[r2SCAN meta-GGA] CuMoPt6 [P4/mmm]: density of states at the Fermi energy = 0.75 per eV per atom